At the DFT (r2SCAN) level, the C_O–Sr_Zr pair in monoclinic ZrO2 (charge -2, on the O site with 4 Zr at 2.15 to 2.27 Å, atom: Sr with 6 O at 2.30 to 2.50 Å and 1 C at 2.54 Å, part of the defect) shows a QTAIM atomic charge of Sr in the ground state of 1.57 e.
According to DFT (r2SCAN), the Sr_Hf–Vac_O pair in monoclinic HfO2 (#14) (charge 0, on the O site with 3 Hf at 2.04 to 2.14 Å, atom: Sr with 7 O at 2.27 to 3.09 Å, part of the defect) has a QTAIM atomic charge of Sr in the ground state of 1.59 e.